formula; space group; theory; ΔE_f [eV per atom]
GeSnSeTe; P-6m2; r2SCAN+D3(BJ); -0.14